DFT results

reaction Ru(CH2)Cp(CO)2* → RuCp(CO)2* + CH2* on Ru(0001) / optB88-vdW//rev-vdW-DF2 (remark: this method puts whole depositions too far uphill) / energy change of the surface reaction, each species adsorbed on its own -0.72 eV
N transfer from adsorbed HfNF to the Hf/N-terminated HfN(100) surface to give HfF* and N* / rev-vdW-DF2 (remark: this method puts whole depositions too far uphill; the program warned about an electronic state) / energy change of the surface reaction, each species adsorbed on its own 2.92 eV
reaction BC* → B* + C* on Ni-terminated δ-Ni2Si(100) (axes b < a < c) / optB88-vdW//rev-vdW-DF2 (remark: not checked against measurements) / energy change of the surface reaction, each species adsorbed on its own 0.72 eV
organosilicate glass (SiCOH) with CH3/Si = 1 (Si22C22O33H66 model), reaction Si-O + H2O → Si-OH + H-O of one molecule with one Si-O bond, at one 1.63 Å bond picked as typical, with the attacked Si bonded to 3 O and 1 C, and the leaving O to 2 Si at an angle of 130° to the bond / PBE0-D3(BJ) on r2SCAN+rVV10 geometries (remark: the same calculation in r2SCAN+rVV10 missed its lab check on reaction energies; the glass is a bond-switching model) / reaction energy relative to the gas-phase molecule and the pristine glass (negative = exothermic) 0.12 eV